Calculated properties

Pd3In2Sb, (110)-oriented film, thickness ≈ 12 Å, indices referred to the ordered cell / HSE06 hybrid DFT / density of states N(E) averaged over approximately EF ± 0.2 eV: 0.364 states/eV per atom
Au3In2Sn(010) surface [P2_1/m], 7.7-Å-thick slab / rev-vdW-DF2 (remark: doubtful) / density of states N(E) averaged over approximately EF ± 0.2 eV: 0.425 states/eV per atom